DFT results

| Crystal | Symmetry | System | Functional | Remark | Formation energy [eV] |
|---|---|---|---|---|---|
| Sr2AgGe2 | C2/m | neutral Ag vacancy, 30-atom cell, from the pure elements | HSE | doubtful: it includes the strain energy of another functional's geometry | 1.00 |
| Hf2MoPt | P4/mmm | neutral Pt vacancy, 32-atom cell, from the pure elements | vdW-DF2 | doubtful: it includes the strain energy of another functional's geometry | 2.43 |